DFT results

formula; symmetry; functional; onset of strong absorption (10 per μm) [eV]; reflectance at 589 nm [%]; refractive index at 589 nm; extinction coefficient at 589 nm; refractive index at 193 nm; extinction coefficient at 193 nm
HSbSe₂; C2/m; ωB97X; 6.076; 16.95; 2.400; 0.000; 3.548; 0.239